Compound	Space group	Theory	Atomic volume [Å³ per atom]
SnSiO2F4	P-1	r2SCAN+rVV10	10.8
As3CaZn3	P63mc	r²SCAN	21.4